Computed values

| Formula | Symmetry | Case | Theory | Remark | Result |
|---|---|---|---|---|---|
| adsorbate-free cubic-phase TaN(100) with structural distortion | - | surface Ta atom (bonded to 5 N, and to Ge of the adsorbate; 0.6 Å below the adsorbate-free surface's top heavy atom) beside reacted GeCl4 (split into Cl2Ge (on Ta) and 2 × Cl (on Ta)), coverage 0.65 per nm² | r2SCAN ΔSCF on r2SCAN+rVV10 geometries | its lab check passed, but had no case like this; the thin slab distorts; the surface is metastable, as it has a lower form; the slab is probably too thin, so it may be 0.4 eV off; its calibration, in a metal, may not carry over; other products may be lower | core-level Ta 4f7/2 binding energy (from the Fermi level, calibrated to one measured line) 23.48 eV |
| second saddle point along the reaction path for Al–Sb bond rupture by HBr in water-solvated AlCl2(H2O)-SbH2 (cluster model for AlSb) | - | 3 further explicit waters, etchant at 1 mol/L, its parts already together, direct path with no adduct; at this point: Al-Br forms and Al-Sb breaks | ωB97M-V/SMD//B3LYP-D4 | - | Al-Sb Wiberg bond order (bond to the leaving group) 0.56; intrinsic atomic orbital charge on the central Al 1.02 e; intrinsic atomic orbital charge on the leaving Sb 0.58 e; Al-Br Wiberg bond order (forming bond) 0.13 |
| aqueous ring-opening hydrolysis of SiF2NH(SiH2NH)2 (a cluster representing silicon nitride) via H3PO4-assisted Si–N cleavage at SiF2-NH | - | 3 further explicit waters, etchant at 1 mol/L, associative path | ωB97M-V/SMD//B3LYP-D4 | this method missed its lab check | Gibbs energy of the reactant complex relative to the separated reactants (25 °C) 33.4 kJ/mol; Gibbs energy of the first intermediate relative to the separated reactants (adduct, 25 °C) 31.6 kJ/mol; Gibbs energy of the second transition state relative to the separated reactants (H transfer, 25 °C) 34.3 kJ/mol; Gibbs energy of the second intermediate relative to the separated reactants (adduct, 25 °C) 8.0 kJ/mol; Gibbs energy of the third transition state relative to the separated reactants (Si-O forms, 25 °C) 38.2 kJ/mol; Gibbs energy of the third intermediate relative to the separated reactants (adduct, 25 °C) 6.6 kJ/mol |
| non-crystalline In–Ga–Zn oxide with [In]:[Ga]:[Zn] = 3:1:2 | - | Zn atom (bonded to 4 O; 3.55 Å from the defect) at an O vacancy holding two H (charge 0; as two H on metals; the missing O was bonded to 4 In; nearest metals In at 2.1 Å, In at 2.2 Å, In at 2.5 Å, In at 2.5 Å and Ga at 3.6 Å) | r²SCAN | such values missed their lab check; a learned potential made the glass | quadrupole coupling C_Q of ⁶⁷Zn -11.7 MHz; field-gradient asymmetry η 0.64 |
| Cu at the (114)[1-10] Σ9 STGB of fcc Ir | - | substituting for Ir, 0.8 solute atoms per nm² | PBEsol + Landauer transport | the same calculation in r2SCAN missed its lab check on pure metals' clean boundaries; a lower structure may exist; may not be converged | specific resistance added to the clean boundary's 0.012 fΩ m²; specific resistance 0.555 fΩ m²; mean electron reflection probability 53.4 %; Landauer conductance per area 0.9611 ×10¹⁵ S/m² |
| isolated slab with 6 metal-atom layers built from bulk P21/c HfO2 in the (001) orientation | - | 2×1 cell, bare, doped with 1 Nb for Hf and 1 N for O per 53 Å² cell, dopants in the outermost cation layer | r2SCAN+rVV10 | not checked against measurements; the k-mesh can miss a band edge | ionisation energy (face near the dopants) 7.35 eV; ionisation energy (far face) 7.35 eV; electron affinity (face near the dopants) 3.59 eV; electron affinity (far face) 3.59 eV; calculated band gap (counting any surface states) 3.76 eV |
| prereaction complex for gas-phase formation of Ti(PH2)I3 and HI from TiI4 and PH3 by protonolysis | - | singlet | ωB97X-D3(BJ) | - | H-I distance (bond that the reaction forms) 3.50 Å; H-I Mayer bond order (bond that the reaction forms) 0.00 |
| gas-phase ligand exchange between WO2(CH3)Cl and Al(CH3)3 to form WO2(CH3)2 and Al(CH3)2Cl | - | - | CCSD(T)//ωB97X-D3(BJ) | not checked against measurements; the saddle lies below the separated products; its basis overbinds saddles with such heavy atoms, so the barrier is probably too low | activation enthalpy at 298 K (from separated reactants, singlet path) -51.7 kJ/mol |
| cubic Sc2O3 | - | Al replacing Sc next to H in an interstitial position (Al_Sc–H_i), charge +1, C1 symmetry, local vibrational mode: the highest of 3, mainly a stretch of O-H | r²SCAN | rough, as the stretch pulls hard on its neighbours | isotope shift of the harmonic wavenumber (D in place of the defect's H) -872.9 cm-1; harmonic H/D wavenumber ratio (D in place of the defect's H) 1.372; isotope shift of the harmonic wavenumber (¹⁸O in place of ¹⁶O at an O 0.99 Å from the defect's H) -10.7 cm-1 |
| gaseous Sn(OtBu)3 | - | name: tris(tert-butoxo)tin | binary-encounter-Bethe (BEB) theory on G0W0 levels//ωB97X-D3(BJ) | not checked against measurements | total electron-impact ionization cross section at 10 eV 0.213 Å²; total electron-impact ionization cross section at 12 eV 1.35 Å²; total electron-impact ionization cross section at 15 eV 5.57 Å²; total electron-impact ionization cross section at 20 eV 15.7 Å²; total electron-impact ionization cross section at 30 eV 30.3 Å²; total electron-impact ionization cross section at 50 eV 42.2 Å² |
| HfN | Fm-3m | free-standing (100) slab, 0.68 nm thick,, 3 atomic layers | r²SCAN | this method missed its lab check on elements' work functions | work function 2.09 eV |
| monoclinic As2Se3 | P21/c | W on As's site, on the 4e site with 3 Se neighbours at a mean 2.43 Å, with the pure elements as reservoirs | rev-vdW-DF2 with HSE06 band edges | a lower state may be missing; not checked against measurements | formation energy with Fermi level in mid gap 1.71 eV; most stable charge with Fermi level in mid gap 0.00 e |
| the second intermediate in the aqueous cleavage of the Si-O bond of Si(OSiH3)(OH)2-OSiH3 (a cluster model of SiO2) by acid hydrolysis with H3O⁺ | - | 6 further explicit waters, etchant at 1 mol/L, associative path; at this point: adduct | ωB97M-V/SMD//B3LYP-D4 | - | Si-O Wiberg bond order (bond to the leaving group) 0.41; intrinsic atomic orbital charge on the central Si 1.88 e; intrinsic atomic orbital charge on the leaving O -0.84 e |
| CH2NC adsorbate on delta-Ni2Si(100) indexed with b < a < c, Ni termination, precovered with Si at 15.3 nm⁻² | - | 1.05 nm² cell | r2SCAN+rVV10//rev-vdW-DF2 | the same calculation in rev-vdW-DF2 missed its lab check on clean surfaces | formation energy (against CH4(g), NH3(g) and H2(g)) 3.57 eV; change in adsorption energy from the clean surface (positive if weaker) -0.03 eV |
| hexagonal BN | - | C replacing B next to Mg replacing B (C_B–Mg_B), at the measured lattice, charge +1, spin 1/2, about C1 symmetry, nucleus: N with 3 B at 1.45 to 1.46 Å, 2.41 Å from the atom with the most spin | r2SCAN on HSE06 geometries | - | net spin on the atom (in its Voronoi cell) 0.040 electrons |
| N at an O site in the (101) twin boundary of the monoclinic HfO2 polymorph | - | substituting on the most compressed O site, charge -1, one solute atom per 0.82 nm² | r²SCAN | not checked against measurements; no finite-size charge correction | segregation energy from a substitutional site in bulk HfO2 (negative if bound) 0.13 eV |
| cubic Y2O3 | - | Sc replacing Y (Sc_Y), on the Y site with 6 O neighbours at a mean 2.28 Å, net spin 0 μB at charge 0 and 1 μB at charge -1 | HISS | the host also self-traps holes; such values missed their lab check | emission width at 0 K (hole capture at charge -1) 0.58 eV |
| the aqueous cleavage of the Ge-Si bond of Ge(SiH3)(OH)F-SiH3 (a cluster model of SiGe) by water | - | 3 further explicit waters, in pure water, associative path | ωB97M-V/SMD//B3LYP-D4 | this method missed its lab check | Gibbs energy of the reactant complex relative to the separated reactants (25 °C) 14.4 kJ/mol; Gibbs energy of the first intermediate relative to the separated reactants (adduct, 25 °C) 65.4 kJ/mol; Gibbs energy of the second transition state relative to the separated reactants (Ge-Si breaks, 25 °C) 158.3 kJ/mol; Gibbs energy of the second intermediate relative to the separated reactants (with the bond broken and a new group on the center, 25 °C) 155.6 kJ/mol; Gibbs energy of the product complex relative to the separated reactants (25 °C) -12.6 kJ/mol |
| gas-phase ligand exchange between CrO2Cl2 and SiH2Cl2 to form CrH(O)2Cl and SiHCl3 | - | - | transition-state theory with Eckart tunneling on ωB97M-V//ωB97X-D3(BJ) | not checked against measurements | log10 of the reaction probability per collision (100 °C, high-pressure limit) -20.2; log10 of the reaction probability per collision (200 °C, high-pressure limit) -17.1; log10 of the reaction probability per collision (300 °C, high-pressure limit) -15.1; log10 of the reaction probability per collision (400 °C, high-pressure limit) -13.7 |
| a free-standing (011) film of 8 cation layers cut from polar orthorhombic (Pca21) Hf0.5Zr0.5O2 | - | polar axis c, Hf and Zr in alternate planes, 1×2 cell, with 3 × (OH⁻ added on the positive face and H⁺ added on the negative face) per 75 Å² cell | r2SCAN+rVV10 | not checked against measurements; it may have no barrier to the lower form; sensitive to the arrangement of H; only metastable; the k-mesh can miss a band edge | ionisation energy (polarization's positive face) 6.28 eV; ionisation energy (polarization's negative face) 6.46 eV; electron affinity (polarization's positive face) 2.33 eV; electron affinity (polarization's negative face) 2.51 eV; calculated band gap (counting any surface states) 3.95 eV |
| InGaZnO4 | P2/m | Mg replacing Zn next to W replacing In (Mg_Zn–W_In), Ga and Zn ordered in rows, charge +2, spin 1/2, on the In site with 6 O at a mean 2.19 Å, about C1 symmetry, nucleus: W with 6 O at 1.92 to 2.04 Å, part of the defect and with the most spin | HSE | transition-metal guests' couplings missed their lab check; sensitive to the k-mesh; much of the isotropic part may be the PAW potential's error; the PAW potential made test molecules' isotropic parts too large; the orbital term is left out, and may be large; the isotropic part lacks core polarization; in a test radical the isotropic part was over 25% off the all-electron value | principal ¹⁸³W hyperfine value (smallest in size) -54.0 MHz; principal ¹⁸³W hyperfine value (middle in size) -69.1 MHz; principal ¹⁸³W hyperfine value (largest in size) -161 MHz |
| monoclinic ZrO2 | P21/c | Ti on Zr's site, net spin 2 μB at charge +2 and 1 μB at charge +1 | HISS | the same atoms are lower as another defect; the host also self-traps holes; such values missed their lab check | vertical photoionization energy (hole release from charge +2) 2.22 eV |
| Ba-substituted m-phase Hf0.5Zr0.5O2 (P21/c) with a Ba cation fraction of 6.25% and a compensating O-vacancy fraction of 3.12% | - | clamped to the polar phase's (001) plane at 0% biaxial strain, in its own lowest orientation, one quasi-random Hf15Zr15Ba2O62 cell | r²SCAN | not checked against measurements | shortest edge of the pseudocubic cell 5.051 Å; middle edge of the pseudocubic cell 5.313 Å; longest edge of the pseudocubic cell 5.313 Å |
| GaN | P63mc | Ga-site Cd at an a-type TED, Burgers vector 1/3⟨11-20⟩, line along [0001], glide plane (1-100), core structure: 5/7 ring, one defect per 10.4 Å of line | r²SCAN | this method missed its lab check in Si | binding energy to the dislocation (positive if they attract, Fermi level 1.14 eV above the valence band) 1.54 eV; binding energy to the dislocation (positive if they attract, Fermi level 1.99 eV above the valence band) 1.40 eV |
| CH3CH2CH2CH3 on the (001) face of Al/Cu-terminated η2-CuAl in the b < c < a setting | - | - | detailed balance with unit sticking on r2SCAN+rVV10//rev-vdW-DF2 | the same calculation in rev-vdW-DF2 missed its lab check on binding energies | log10 of the desorption rate constant in s⁻¹ (200 °C) 11.4; log10 of the desorption rate constant in s⁻¹ (300 °C) 12.0; log10 of the desorption rate constant in s⁻¹ (400 °C) 12.4 |
| GeO2 (amorphous) | - | one triplet O2 molecule, at one cell's bottleneck, in a ring of 8 Ge and 8 O atoms, centred 2.1 Å from the nearest atom of the undisturbed glass, closest contact O to O 2.54 Å | transition-state theory on r2SCAN+rVV10 | not checked against measurements; a learned potential made the glass; the search can miss sites where the gas takes an electron or reacts; uncertain by an order of magnitude or more; a real film may be far more permeable | log10 of the permeability in mol/(m s Pa) (that cell's, dilute gas, 25 °C) -22.9; log10 of the permeability in mol/(m s Pa) (that cell's, dilute gas, 200 °C) -20.1; log10 of the permeability in mol/(m s Pa) (that cell's, dilute gas, 400 °C) -18.6 |
| a-HfO2/a-SiO2 stack | - | Hf atom (bonded to 6 O at 1.94 to 2.23 Å; 4.2 Å from the defect's centre; 1.1 Å into the amorphous HfO2 from the interface) at interstitial O (charge -2; 1.4 Å into the amorphous SiO2 from the interface) in a stack | PBEsol ΔSCF on HSE06 geometries | atoms' shifts narrowly missed their lab check; one small model of the interface; includes a wider rearrangement of the stack; a lower structure may be missing; the frozen core made Hf's shifts 21% too large in test molecules | core-level Hf 4f binding-energy shift (relative to the same atom without the defect) -0.71 eV; initial-state part of the Hf 4f shift (relative to the same atom without the defect) -0.69 eV; final-state (screening) part of the Hf 4f shift (relative to the same atom without the defect) -0.02 eV |
| HfO2 (polar orthorhombic, No. 29) doped with La and Nb on 6.25% and 6.25% of the cation sites respectively | - | (001) film at -2% biaxial strain, one quasi-random Hf28La2Nb2O64 cell, uniform polarization reversal with the polar and spacer layers swapping roles | r²SCAN | not checked against measurements | switching barrier 61.8 meV per formula unit; energy of the reversed state relative to the start, with the dopants left in place -3.0 meV per formula unit; spontaneous polarization (half the charge switched along c) 56.5 μC/cm² |
| step in which adsorbed cyclo[C(CH2CH3)(SiCl3)CHCHCHCH] gives up Cl to the mixed Ni/Si-terminated NiSi(010) surface (axes b < a < c), leaving cyclo[C(CH2CH3)(SiCl2)CHCHCHCH]* | - | - | r2SCAN+rVV10//rev-vdW-DF2 | the same calculation in rev-vdW-DF2 missed its lab check | activation barrier from the adsorbed reactant 1.54 eV; energy of the transition state relative to the gas-phase reactant -0.96 eV |
| a Si dangling bond (backed by three C) with added OH near the interface of SiO2 on the polar faces of 4H-SiC (model 3) | - | 0.7 Å into the 4H-SiC from interface 1, the Si face, (0001), of 4H-SiC against SiO2 | r²SCAN | one site in one model; the site was built around H, so may be tight; a lower structure may be missing; its depth differs with its charge; not checked against measurements | binding energy (positive if bound) relative to a free OH radical (charge 0 before and after) 5.55 eV; binding energy (positive if bound) relative to a free OH radical (Fermi level at the VBM of 4H-SiC) 4.48 eV; binding energy (positive if bound) relative to a free OH radical (Fermi level at mid-gap of 4H-SiC) 5.55 eV; binding energy (positive if bound) relative to a free OH radical (Fermi level at the CBM of 4H-SiC) 5.38 eV |
| single O vacancy in the near-interface region of an amorphous SiO2/(-201)-oriented β-Ga2O3 structure | - | 2.9 Å into the β-Ga2O3 from interface 1, total charge 0, reaction: the O vacancy + H2 → 2 H on its cations | RPBE | one path at one site in one model; not checked against measurements | forward barrier 0.46 eV; reverse barrier 1.05 eV; reaction energy (final less initial state) -0.59 eV |
| hydrogenated amorphous silicon carbide (SiC:H) with 42% H (modelled as Si40C44H60) | - | reaction Si-CH3 + HBr → Si-Br + CH4 of one molecule with one Si-CH3 bond, at one 1.89 Å bond picked as typical, with the attacked Si bonded to 4 C, and the leaving C to 3 H and 1 Si at angles of 111°, 111° and 112° to the bond | r2SCAN on r2SCAN+rVV10 geometries | not checked against measurements; the glass is a bond-switching model | energy of the molecule beside the bond before it reacts (relative to the free gas and the empty glass) 1.16 eV |